Calculated properties

Q: What does r2SCAN meta-GGA give for Ag4BiSb [F-43m]?
A: The DOS(EF) (with SOC) is 0.34 per eV per atom.

Task: estimate the r2SCAN meta-GGA result for SnY4N3 [P63/mmc, no. 194].
Answer: DOS(EF) (with SOC) 0.16 per eV per atom

Q: What does r2SCAN meta-GGA give for Ti2InAl [P4/mmm]?
A: The elastic stiffness constant C11 is 206 GPa, the elastic stiffness constant C12 is 59.5 GPa, the elastic stiffness constant C13 is 66.1 GPa, the elastic stiffness constant C33 is 179 GPa, the elastic stiffness constant C44 is 95.4 GPa and the elastic stiffness constant C66 is 45.9 GPa.

Q: What does r2SCAN meta-GGA give for Ga2Cu2Pt [C2/m, no. 12]?
A: The enthalpy of formation is -0.31 eV atom⁻¹.

Q: What does r2SCAN meta-GGA give for YPd4CuGa2 [R-3m]?
A: The CIE 1976 lightness is 78, the a* is 5, the CIE 1976 b* coordinate is 5 and the CIELAB chroma C* is 7.

Q: What does r²SCAN+rVV10 give for Ag2EuSrSb2 [P-3m1, no. 164]?
A: The mean Bader charge on strontium atoms is 1.43 e, the mean Bader charge on europium atoms is 1.35 e, the mean Bader charge on silver atoms is -0.38 e and the mean Bader charge on antimony atoms is -1.01 e.

Q: What does r²SCAN+rVV10 give for SrZrSb2 [R3m]?
A: The mean Bader charge on strontium atoms is 1.37 e, the mean Bader charge on zirconium atoms is 1.60 e and the mean Bader charge on antimony atoms is -1.48 e.

Q: What does r2SCAN meta-GGA give for Ni3Sr [R-3m, no. 166]?
A: The hyperbolic window width is 0.19 eV and the mean imaginary dielectric constant ε₂ due to interband transitions at wavelengths of 800 to 2500 nm is 26.

Q: What does r²SCAN+rVV10 give for CsRbHI3 [Cmcm]?
A: The nearest-neighbour H–I distance is 1.92 Å, the nearest-neighbour Rb–I distance is 3.46 Å and the nearest-neighbour Cs–I distance is 3.67 Å.

Q: What does r2SCAN meta-GGA give for Mg2SrS3 [P-3m1, no. 164]?
A: The mean Bader charge on strontium atoms is 1.48 e, the mean Bader charge on magnesium atoms is 1.71 e and the mean Bader charge on sulfur atoms is -1.64 e.

Task: estimate the r2SCAN meta-GGA result for Au3AgLa4 [Pmm2, no. 25].
Answer: Au 5d orbital occupancy per atom 9.5 and mean energy of the filled gold 5d states measured from the Fermi level -5.00 eV

Task: estimate the r2SCAN meta-GGA result for Hf2CuIn [P4/mmm].
Answer: In-site field-gradient asymmetry parameter 0.00, unsigned quadrupole coupling constant (QCC) of In 194 MHz and highest NQR transition frequency for In 32.4 MHz